| crystal | case | method | remark | quadrupole coupling C_Q of ¹⁷O [MHz] |
|---|---|---|---|---|
| glassy InGaZnO4 | O atom (bonded to 3 In and 1 Zn at 1.94 to 2.34 Å), quenched structure 7, no defects | r2SCAN with semicore states | such values missed their lab check; a learned potential made the glass; the sign means little, as η is near 1 | -2.47 |